Calculated properties

## Ga_As near the Al2O3/cation-terminated In0.5Ga0.5As(001) interface, 8.0 Å into the In0.5Ga0.5As from interface 1, the upper cation-terminated (001) face of In0.5Ga0.5As against Al2O3, at a site bonded to 2 Ga + 2 In
hybrid DFT (HSE06) results
remark: one site in one model; this method missed its lab check
Fermi contact coupling of 69Ga at the atom carrying the most spin, charge state +1: -58.6 MHz